Calculated properties

amorphous form of InGaZnO<sub>4</sub>, 11 O atoms (those within 4 Å of the defect) at an O vacancy (charge +2; the missing O was bonded to 3 In and 1 Ga; nearest metals In at 2.2 Å, Ga at 2.4 Å, In at 2.4 Å, In at 2.6 Å and Ga at 3.4 Å) by r2SCAN (remark: not checked against measurements; a learned potential made the glass; without the cell's charged background, about 0.2 eV higher per unit of positive charge) -> mean initial-state chemical shift in O 1s binding energy with respect to the same sites in the defect-free host 0.16 eV
amorphous In-Ga-Zn-O (In:Ga:Zn = 3:1:1), 11 O atoms (those within 4 Å of the defect) at interstitial H (charge -1; as H on metal; nearest metals Ga at 1.7 Å, In at 1.8 Å, Zn at 2.7 Å, In at 3.2 Å and In at 3.3 Å) by r2SCAN (remark: not checked against measurements; a learned potential made the glass; usually not the lowest form at this charge; without the cell's charged background, about 0.2 eV higher per unit of positive charge) -> mean initial-state chemical shift in O 1s binding energy with respect to the same sites in the defect-free host -0.20 eV
amorphous In-Ga-Zn-O (In:Ga:Zn = 10:1:1), 10 non-hydroxyl O atoms (those within 4 Å of the defect) at interstitial H (charge -1; as a hydroxyl; nearest metals Ga at 2.4 Å, In at 2.4 Å, Zn at 2.6 Å, In at 2.8 Å and In at 3.1 Å) by r2SCAN (remark: not checked against measurements; a learned potential made the glass; metals trap two of the electrons, and in HSE06 such forms are almost never as stable as charge +1; includes a lasting rearrangement of the glass; without the cell's charged background, about 0.2 eV higher per unit of positive charge) -> mean initial-state chemical shift in O 1s binding energy with respect to the same sites in the defect-free host -0.02 eV
amorphous In-Ga-Zn oxide (In:Ga:Zn = 1:3:2), 17 non-hydroxyl O atoms (those within 4 Å of the defect) at an O vacancy holding two H (charge +2; as one H on metal and a hydroxyl; the missing O was bonded to 2 In, 1 Ga and 1 Zn; nearest metals Ga at 1.7 Å, In at 2.2 Å, Zn at 2.6 Å, In at 2.7 Å and Ga at 3.7 Å) by r2SCAN (remark: not checked against measurements; a learned potential made the glass; without the cell's charged background, about 0.2 eV higher per unit of positive charge) -> mean initial-state chemical shift in O 1s binding energy with respect to the same sites in the defect-free host 0.21 eV
amorphous In-Ga-Zn-O (In:Ga:Zn = 2:3:1), 13 O atoms (those within 4 Å of the defect) at an O vacancy holding one H (charge +1; as H on metal; the missing O was bonded to 1 In and 2 Ga; nearest metals Ga at 1.8 Å, In at 2.2 Å, Ga at 2.9 Å, Ga at 3.4 Å and Ga at 3.6 Å) by r2SCAN (remark: not checked against measurements; a learned potential made the glass; includes a lasting rearrangement of the glass; without the cell's charged background, about 0.2 eV higher per unit of positive charge) -> mean initial-state chemical shift in O 1s binding energy with respect to the same sites in the defect-free host -0.11 eV
amorphous In-Ga-Zn-O (In:Ga:Zn = 1:1:4), 13 O atoms (those within 4 Å of the defect) at an O vacancy (charge +2; the missing O was bonded to 1 In, 1 Ga and 1 Zn; nearest metals Ga at 1.9 Å, In at 2.1 Å, Zn at 2.3 Å, Zn at 3.2 Å and Zn at 3.3 Å) by r2SCAN (remark: not checked against measurements; a learned potential made the glass; includes a lasting rearrangement of the glass; without the cell's charged background, about 0.2 eV higher per unit of positive charge) -> mean initial-state chemical shift in O 1s binding energy with respect to the same sites in the defect-free host 0.19 eV
amorphous In-Ga-Zn oxide (In:Ga:Zn = 5:1:3), 12 O atoms (those within 4 Å of the defect) at an O vacancy (charge 0; the missing O was bonded to 4 In; nearest metals In at 1.7 Å, In at 1.9 Å, In at 2.1 Å, In at 2.6 Å and Zn at 3.2 Å) by r2SCAN (remark: not checked against measurements; a learned potential made the glass; it may ionize in a larger cell) -> mean initial-state chemical shift in O 1s binding energy with respect to the same sites in the defect-free host 0.13 eV
amorphous In-Ga-Zn-O (In:Ga:Zn = 4:2:3), 13 O atoms (those within 4 Å of the defect) at interstitial H (charge -1; as H on metal; nearest metals Zn at 1.8 Å, In at 1.9 Å, Zn at 3.0 Å, Zn at 3.1 Å and In at 3.2 Å) by r2SCAN (remark: not checked against measurements; a learned potential made the glass; usually not the lowest form at this charge; without the cell's charged background, about 0.2 eV higher per unit of positive charge) -> mean initial-state chemical shift in O 1s binding energy with respect to the same sites in the defect-free host -0.17 eV
amorphous In-Ga-Zn-O (In:Ga:Zn = 1:1:2), 11 O atoms (those within 4 Å of the defect) at interstitial H (charge -1; as H on metal; nearest metals In at 1.8 Å, In at 2.0 Å, In at 2.9 Å, Zn at 3.0 Å and Zn at 3.0 Å) by r2SCAN (remark: not checked against measurements; a learned potential made the glass; usually not the lowest form at this charge; includes a lasting rearrangement of the glass; without the cell's charged background, about 0.2 eV higher per unit of positive charge) -> mean initial-state chemical shift in O 1s binding energy with respect to the same sites in the defect-free host -0.09 eV
In-Zn-O in the amorphous phase (In:Zn at. ratio 1:3), 11 non-hydroxyl O atoms (those within 4 Å of the defect) at interstitial H (charge +1; as a hydroxyl; nearest metals Zn at 2.5 Å, Zn at 2.5 Å, Zn at 2.6 Å, Zn at 2.6 Å and Zn at 2.6 Å) by r2SCAN (remark: not checked against measurements; a learned potential made the glass; includes a lasting rearrangement of the glass; without the cell's charged background, about 0.2 eV higher per unit of positive charge) -> mean initial-state chemical shift in O 1s binding energy with respect to the same sites in the defect-free host 0.11 eV
amorphous HfO2 on amorphous SiO2, model's 11 O atoms bonded to two Hf and one Si in the amorphous SiO2 in a stack by PBEsol on HSE06 geometries (remark: atoms' shifts narrowly missed their lab check; one small model of the interface; includes this model's interface dipole) -> average initial-state oxygen 1s core-level binding energy shift with respect to the mean line position within the amorphous HfO<sub>2</sub> 0.24 eV, minimum initial-state O 1s core-level shift relative to the mean line inside the amorphous HfO<sub>2</sub> 0.01 eV, max initial-state ΔE<sub>B</sub>(O 1s) relative to the average E<sub>B</sub> inside the amorphous HfO<sub>2</sub> 0.67 eV
amorphous In-Ga-Zn-O (In:Ga:Zn = 2:1:1), 13 O atoms (those within 4 Å of the defect) at an O vacancy (charge +2; the missing O was bonded to 2 In and 2 Zn; nearest metals Zn at 1.8 Å, Zn at 2.1 Å, In at 2.3 Å, In at 2.7 Å and Ga at 3.3 Å) by r2SCAN (remark: not checked against measurements; a learned potential made the glass; includes a lasting rearrangement of the glass; without the cell's charged background, about 0.2 eV higher per unit of positive charge) -> mean initial-state chemical shift in O 1s binding energy with respect to the same sites in the defect-free host 0.01 eV
amorphous Ga-Zn oxide (Ga:Zn = 1:2), 13 O atoms (those within 4 Å of the defect) at an O vacancy holding one H (charge -1; as H on metal; the missing O was bonded to 2 Ga and 1 Zn; nearest metals Zn at 1.6 Å, Ga at 1.8 Å, Zn at 3.0 Å, Ga at 3.2 Å and Zn at 3.3 Å) by r2SCAN (remark: not checked against measurements; a learned potential made the glass; metals trap two of the electrons, and in HSE06 such forms are almost never as stable as charge +1; without the cell's charged background, about 0.2 eV higher per unit of positive charge) -> mean initial-state chemical shift in O 1s binding energy with respect to the same sites in the defect-free host -0.17 eV
In-Zn-O in the amorphous phase (In:Zn at. ratio 5:1), 15 O atoms (those within 4 Å of the defect) at an O vacancy holding one H (charge +1; as H on metal; the missing O was bonded to 4 In and 1 Zn; nearest metals Zn at 1.9 Å, In at 2.4 Å, In at 2.6 Å, In at 2.8 Å and In at 2.8 Å) by r2SCAN (remark: not checked against measurements; a learned potential made the glass; without the cell's charged background, about 0.2 eV higher per unit of positive charge) -> mean initial-state chemical shift in O 1s binding energy with respect to the same sites in the defect-free host 0.19 eV
Ga-Zn-O in the amorphous phase (Ga:Zn at. ratio 5:1), 13 non-hydroxyl O atoms (those within 4 Å of the defect) at interstitial H (charge -1; as a hydroxyl; nearest metals Ga at 2.4 Å, Ga at 2.6 Å, Ga at 2.6 Å, Ga at 2.8 Å and Zn at 2.8 Å) by r2SCAN (remark: not checked against measurements; a learned potential made the glass; it may ionize in a larger cell; metals trap two of the electrons, and in HSE06 such forms are almost never as stable as charge +1; includes a lasting rearrangement of the glass; without the cell's charged background, about 0.2 eV higher per unit of positive charge) -> mean initial-state chemical shift in O 1s binding energy with respect to the same sites in the defect-free host -0.08 eV
Hf<sub>0.5</sub>Zr<sub>0.5</sub>O<sub>2</sub> on SiO<sub>2</sub> (both amorphous), model's 3 O atoms bonded to two Hf and one Si in the amorphous SiO2 in a stack by PBEsol on HSE06 geometries (remark: atoms' shifts narrowly missed their lab check; one small model of the interface; includes this model's interface dipole) -> average initial-state oxygen 1s core-level binding energy shift with respect to the mean line position within the amorphous Hf<sub>0.5</sub>Zr<sub>0.5</sub>O<sub>2</sub> 0.12 eV, minimum initial-state O 1s core-level shift relative to the mean line inside the amorphous Hf<sub>0.5</sub>Zr<sub>0.5</sub>O<sub>2</sub> 0.06 eV, max initial-state ΔE<sub>B</sub>(O 1s) relative to the average E<sub>B</sub> inside the amorphous Hf<sub>0.5</sub>Zr<sub>0.5</sub>O<sub>2</sub> 0.20 eV
amorphous In-Ga-Zn-O (In:Ga:Zn = 3:2:1), 15 O atoms (those within 4 Å of the defect) at an O vacancy holding one H (charge -1; as H on metal; the missing O was bonded to 2 In and 2 Ga; nearest metals Ga at 2.0 Å, In at 2.1 Å, In at 2.2 Å, Ga at 2.2 Å and In at 3.5 Å) by r2SCAN (remark: not checked against measurements; a learned potential made the glass; metals trap two of the electrons, and in HSE06 such forms are almost never as stable as charge +1; without the cell's charged background, about 0.2 eV higher per unit of positive charge) -> mean initial-state chemical shift in O 1s binding energy with respect to the same sites in the defect-free host -0.15 eV
amorphous In-Ga-Zn-O (In:Ga:Zn = 2:1:2), 9 O atoms (those within 4 Å of the defect) at interstitial H (charge -1; as H on metal; nearest metals In at 1.9 Å, In at 2.0 Å, Zn at 3.1 Å, Zn at 3.3 Å and Zn at 3.5 Å) by r2SCAN (remark: not checked against measurements; a learned potential made the glass; usually not the lowest form at this charge; includes a lasting rearrangement of the glass; without the cell's charged background, about 0.2 eV higher per unit of positive charge) -> mean initial-state chemical shift in O 1s binding energy with respect to the same sites in the defect-free host -0.10 eV
amorphous In-Ga-Zn-O (In:Ga:Zn = 1:4:1), 10 O atoms (those within 4 Å of the defect) at interstitial H (charge -1; as H on metal; nearest metals Ga at 1.5 Å, Zn at 1.7 Å, Ga at 2.9 Å, Ga at 3.3 Å and Ga at 3.4 Å) by r2SCAN (remark: not checked against measurements; a learned potential made the glass; usually not the lowest form at this charge; without the cell's charged background, about 0.2 eV higher per unit of positive charge) -> mean initial-state chemical shift in O 1s binding energy with respect to the same sites in the defect-free host -0.09 eV
amorphous Ga2O3, 12 O atoms (those within 4 Å of the defect) at interstitial H (charge -1; as H on metal; nearest metals Ga at 1.6 Å, Ga at 2.3 Å, Ga at 2.6 Å, Ga at 2.7 Å and Ga at 3.1 Å) by r2SCAN (remark: not checked against measurements; a learned potential made the glass; usually not the lowest form at this charge; includes a lasting rearrangement of the glass; without the cell's charged background, about 0.2 eV higher per unit of positive charge) -> mean initial-state chemical shift in O 1s binding energy with respect to the same sites in the defect-free host -0.04 eV